Calculated properties

compound, case, theory, remark, gas-phase electronic part of the Gibbs energy barrier at 25 °C [kJ/mol], continuum solvation part of the Gibbs energy barrier at 25 °C [kJ/mol], zero-point part of the Gibbs energy barrier at 25 °C [kJ/mol], thermal enthalpy part of the Gibbs energy barrier at 25 °C [kJ/mol], entropic (-TΔS) part of the Gibbs energy barrier at 25 °C [kJ/mol]
H2PO4⁻-assisted hydrolysis of the Si–O bond in SiF3-OSiH3 (SiO2 cluster model) in aqueous solution, "with 3 extra explicit water molecules and 1 M etchant, via an associative route", ωB97M-V/SMD//B3LYP-D4, this method missed its lab check; another of the molecules may react from a side branch more easily, 43.3, 11.4, -5.1, 0.7, -2.5
"Sn-O bond cleavage of the Sn(OH)3-OIn(OH)2(H2O) cluster for an oxide of In, Ga, Zn or Sn such as IGZO or ITO, by HF in aqueous solution", "explicit solvation by 3 further H2O, 1 mol dm⁻³ etchant, mechanism in which the metal first coordinates the new ligand", ωB97M-V/SMD//B3LYP-D4, "this method missed its lab check; the metal has fewer neighbors than in many solids, so may react far more easily than its film; the metal may hold too few waters; ωB97M-V's barriers on metals are below measured ones; forms with a further bridge, which can be much lower, were left out", 43.3, 9.4, -0.2, -1.4, 2.5
"Si–O scission of SiF-O by H3PO4 in water, at a corner of a Si6O9 prism on the edge connecting its two triangles, the other corners carrying H, as a cluster model for SiO2", "with 3 extra explicit water molecules and 1 M etchant, via an associative route", ωB97M-V/SMD//B3LYP-D4, this method missed its lab check; the vibrations don't confirm a saddle, -87.0, 84.1, 7.0, -2.6, 65.4
Ga–N bond cleavage in Ga(OH)F(H2O)-NHGa(OH)2(H2O) (a cluster model of GaN) by HF together with H3O⁺ in aqueous solution, "3 additional explicit water molecules, 1 M preassociated etchant, incoming ligand binds to the metal first", ωB97M-V/SMD//B3LYP-D4, "this method missed its lab check; the metal has fewer neighbors than in many solids, so may react far more easily than its film; the metal may hold too few waters; ωB97M-V's barriers on metals are below measured ones; forms with a further bridge, which can be much lower, were left out", 125.6, -54.2, -0.4, -1.4, 3.6
HF-mediated Si–O bond scission in aqueous SiF3-OTi(OH)3 (a molecular model of titanium silicate), "with 3 extra explicit water molecules and 1 M etchant, via an associative route", ωB97M-V/SMD//B3LYP-D4, "this method missed its lab check; the metal has fewer neighbors than in many solids, so may react far more easily than its film; the metal may hold too few waters; forms with a further bridge, which can be much lower, were left out", 30.4, 17.4, -3.5, -3.6, 5.8
cleavage of the W–O bond by aqueous F⁻ in the WO2(OH)-OWO2OH cluster model of WO3, "explicit solvation by 3 further H2O, 1 mol dm⁻³ etchant, mechanism in which the metal first coordinates the new ligand", ωB97M-V/SMD//B3LYP-D4, "this method missed its lab check; rough, as its top isn't a saddle; the metal has fewer neighbors than in many solids, so may react far more easily than its film; the metal may hold too few waters; ωB97M-V's barriers on metals are below measured ones; forms with a further bridge, which can be much lower, were left out", 70.7, -30.9, -8.1, -0.6, 2.1
HF-induced splitting of WO2(OH)-OWO2OH (WO3 model cluster) at its W–O bond under aqueous conditions, "explicit solvation by 4 further H2O, 1 mol dm⁻³ etchant, mechanism in which the metal first coordinates the new ligand", ωB97M-V/SMD//B3LYP-D4, "this method missed its lab check; the metal has fewer neighbors than in many solids, so may react far more easily than its film; the metal may hold too few waters; ωB97M-V's barriers on metals are below measured ones; forms with a further bridge, which can be much lower, were left out", -9.2, 73.2, -7.5, -1.6, 1.6
the aqueous cleavage of the Al-N bond of AlF2(H2O)-NHAl(OH)2(H2O) (a cluster model of AlN) by HF with H3O⁺, "3 further explicit waters, etchant at 1 mol/L, its parts already together, a path on which the metal first binds the new group", ωB97M-V/SMD//B3LYP-D4, "this method missed its lab check; the metal has fewer neighbors than in many solids, so may react far more easily than its film; the metal may hold too few waters; ωB97M-V's barriers on metals are below measured ones; forms with a further bridge, which can be much lower, were left out", 117.0, -48.6, -12.1, 5.0, -12.4
Si–Si bond scission in SiH3-SiH3 (Si cluster model) by aqueous OH⁻, "with 4 extra explicit water molecules and 1 M etchant, via an associative route", ωB97M-V/SMD//B3LYP-D4, this method missed its lab check, -45.4, 34.1, 9.4, -0.5, 46.0
"HF-mediated Ge–O bond cleavage in Ge(GeH3)2(OH)–OGeH3 in water, a cluster model of germanium's native oxide", "with 3 extra explicit water molecules and 1 M etchant, via an associative route", ωB97M-V/SMD//B3LYP-D4, this method missed its lab check, 10.8, -12.2, -1.4, 0.7, 52.3
the aqueous cleavage of the Ge-Ge bond of Ge(GeH3)2(OH)-GeH3 (a cluster model of germanium) by water (helped by H3PO4), "3 further explicit waters, etchant at 1 mol/L, direct path with no adduct", ωB97M-V/SMD//B3LYP-D4, this method missed its lab check; ωB97M-V's barriers for Ge and SiGe are far above those from measured etch rates, 102.3, -10.5, -3.2, 0.6, 55.1